Computed values

CoNiCu [I4mm] | PBEsol | lowest optical phonon frequency at Γ (imaginary shown as negative): 166.7 cm^-1
Y2ScGaN4 [P2/m] | PET-OMAD-S+D3(BJ) (machine-learned potential) | lowest optical phonon frequency at Γ (imaginary shown as negative): -57.26 cm^-1
Zr2CSi [R-3m] | PBEsol | lowest optical phonon frequency at Γ (imaginary shown as negative): 158.2 cm^-1
GeSiO4 [Cmmm], sheared by +2.25% between the [001] and [100] axes | PBE | lowest optical phonon frequency at Γ (imaginary shown as negative): 178.4 cm^-1
Fe6GaSn [P4/mmm] | SevenNet-0 (machine-learned potential) | lowest optical phonon frequency at Γ (imaginary shown as negative): 68.63 cm^-1
Ta2W3MoN6 [Amm2] | PET-MAD-S 1.6 (machine-learned potential) | lowest optical phonon frequency at Γ (imaginary shown as negative): 92.94 cm^-1
RbFeZr2O6 [Amm2] | PET-OMat-S (machine-learned potential) (remark: not the ground state) | lowest optical phonon frequency at Γ (imaginary shown as negative): 47.56 cm^-1
α-quartz SiO2, +2% (0001) biaxial strain | PBE | lowest optical phonon frequency at Γ (imaginary shown as negative): 95.82 cm^-1
BiAlO3 [R3m] | PBE+D3(BJ) | lowest optical phonon frequency at Γ (imaginary shown as negative): 107.2 cm^-1 | average high-frequency dielectric constant: 6.054 | directionally averaged long-wavelength refractive index: 2.460 | birefringence (ne − no): -0.104
ThIr2Si2 [P4/nmm], +1.5% (001) biaxial strain | r2SCAN | lowest optical phonon frequency at Γ (imaginary shown as negative): 73.30 cm^-1
ZrSiC2 [P6_3mc] | MACE-MPA-0 (machine-learned potential) | lowest optical phonon frequency at Γ (imaginary shown as negative): 58.99 cm^-1
Sn4PbS3Te2 [R3m] | PET-OMat-S (machine-learned potential) | lowest optical phonon frequency at Γ (imaginary shown as negative): -44.67 cm^-1
2H-TaS2 [P63/mmc] | LDA | lowest optical phonon frequency at Γ (imaginary shown as negative): 35.25 cm^-1
hcp Cu [P63/mmc] | GFN1-xTB (tight binding) | lowest optical phonon frequency at Γ (imaginary shown as negative): 63.87 cm^-1
Hf2Ti2CN3 [R-3m] | PET-MAD-S 1.6 (machine-learned potential) | lowest optical phonon frequency at Γ (imaginary shown as negative): 111.4 cm^-1
gamma-TiCu, at 3 GPa | PET-MAD-S 1.6 (machine-learned potential) | lowest optical phonon frequency at Γ (imaginary shown as negative): 182.8 cm^-1